Computed values

| Compound | Symmetry | Functional | Volume [Å3/atom] |
|---|---|---|---|
| SrNi2As2 | I4/mmm | r²SCAN | 18.2 |